DFT results

When B on C's site at the triple Shockley stacking fault (5,3) on (0001) in SiC in P63mc (4H polytype, Zhdanov numbers counted towards the Si face, charge -1) is calculated with r2SCAN (VASP), the Bader charge of B at the site nearest the fault plane is -2.6 e, the minimum B–Si separation for the site nearest the fault plane is 1.907 Å, the off-center displacement of B at the site closest to the fault plane is 0.00 Å, the boron Bader net charge away from the fault (bulk-like site) is -2.6 e, the shortest nearest-neighbour distance d(B–Si) at a site remote from the fault is 1.906 Å and the off-site shift Δr(B) at a site remote from the fault is 0.01 Å.